According to PBEsol, PbTiO3 crystallized in a perovskite lattice ((111) film at 0% biaxial strain, space group Cm) (remark: not checked against measurements) has a lowest zone-centre optical mode frequency (20-atom cell, LO–TO splitting neglected) of 43 1/cm and a maximum optical phonon frequency at Γ (20-atom cell, LO–TO splitting neglected) of 812 1/cm.
At the PBEsol level, GdScO3 crystallized in a perovskite lattice ((111) film at 0% biaxial strain, space group P21/c) (remark: not checked against measurements; functionals give different space groups) shows a lowest zone-centre optical mode frequency (20-atom cell, LO–TO splitting neglected) of 77 1/cm and a maximum optical phonon frequency at Γ (20-atom cell, LO–TO splitting neglected) of 652 1/cm.
At the PBEsol level, perovskite BaZrO3 with 6 Sn for Zr in 8 formula units (one quasi-random cell, stress-free, space group P4/mmm) (remark: not checked against measurements; its symmetry isn't settled; a negative frequency is imaginary) shows a lowest zone-centre optical mode frequency (40-atom cell, LO–TO splitting neglected) of -17 1/cm and a maximum optical phonon frequency at Γ (40-atom cell, LO–TO splitting neglected) of 783 1/cm.
According to PBEsol, a rutile-type TiO2–SiO2 superlattice with (101) interfaces (3 and 1 cation planes in turn, stress-free, space group P21/c) (remark: not checked against measurements) has a lowest zone-centre optical mode frequency (48-atom cell, LO–TO splitting neglected) of 61 1/cm and a maximum optical phonon frequency at Γ (48-atom cell, LO–TO splitting neglected) of 828 1/cm.